Calculated properties

With PET-MAD-S 1.6 (machine-learned potential), we obtain for tetragonal SnGe (space group #119) (+0.8% equibiaxial strain in (001)) an energy relative to the unstrained cell of 0.836 meV/atom and a mean in-plane stress, positive in tension of 0.574 GPa.
Calculations on stannite Cu$_2$MnSnS$_4$ (space group #121) (+0.75% equibiaxial strain in (100)) with PET-OMat-S (machine-learned potential) yield an energy relative to the unstrained cell of 0.448 meV/atom and a mean in-plane stress, positive in tension of 0.465 GPa.
With DFT-LDA, we obtain for B20 RhSn (under uniaxial strain of -0.5% in the [110] direction) an energy relative to the unstrained cell of 0.252 meV/atom and a uniaxial stress, positive in tension of -0.895 GPa.
With PET-OMAD-S (machine-learned potential), we obtain for monoclinic Ni$_4$SiGe$_3$ (space group #6) (+2% equibiaxial strain in (001)) an energy relative to the unstrained cell of 6.650 meV/atom and a mean in-plane stress, positive in tension of 4.074 GPa.